{"formula": "La/V co-substituted rutile TiO2 (1 La and 1 V per 16 f.u., each replacing one Ti)", "case": "most stable configuration found, cell and ions fully relaxed, P1 symmetry, ideal rutile axes (a ≤ b)", "xc": "DFT (PBEsol)", "remark": "the same calculation in PBEsol on the r2SCAN+rVV10 structure missed its lab check; the rutile cell is partly reconstructed; the rutile cell can't hold a distortion that may lower it", "optical permittivity along a": 6.70, "optical permittivity along b": 6.72, "optical permittivity along c": 8.07}